Compound  System  Theory  Remark  Result
extra O atom at an interstitial site near the amorphous Al₂O₃/amorphous SiO₂ interface  d = 5.6 Å into a-SiO₂ (interface 1), coordination 1 O + 1 Si for charge +1 and 2 Si for charge -2  r²SCAN  one site in one model; not converged with the cell's size; the same calculation in HSE06 missed its lab check  ε(0/-2) − E_VBM, a-Al₂O₃ 2.44 eV
H interstitial near the o-Hf₀.₅Zr₀.₅O₂(100)/a-Al₂O₃ interface  orthorhombic Hf₀.₅Zr₀.₅O₂, 6.5 Å from interface 1, O CN = 1 at q = +1, Hf CN = 1 and Zr CN = 1 at q = -1  HSE  one site in one model; a metastable level; the H stays a proton, with its electrons on the stack's own atoms; its depth differs with its charge; this method missed its lab check  ε(0/-1) − E_VBM, a-Al₂O₃ 2.50 eV; E_C − E_t (0/-1, a-Al₂O₃) 2.94 eV